Simulation summary

Q: What does rev-vdW-DF2 give for N2H4 adsorbed on Mo(110) precovered with 4.5 N(CH3)2 per nm² (1.12 nm² cell) (remark: the layer rearranges into a higher form than its reference, and a lower one may exist)?
A: The shortest interfacial N–Mo bond, adsorbate N to surface Mo is 2.30 Å, the maximum N–H bond distance in the adsorbate is 1.03 Å and the internal N-N bond length of the adsorbate is 1.45 Å.